a-InGaZnO4 at a low density of 4.75 g/cm³, Zn atom (bonded to 4 O; 2.35 Å from the defect) at interstitial H (charge +1; as a hydroxyl; nearest metals Ga at 2.2 Å, Zn at 2.3 Å, Zn at 2.4 Å, In at 3.1 Å and Ga at 3.1 Å) by LAK on r2SCAN geometries (remark: such values missed their lab check; a learned potential made the glass; includes a lasting rearrangement of the glass) → ⁶⁷Zn quadrupole coupling constant (C_Q) 12.2 MHz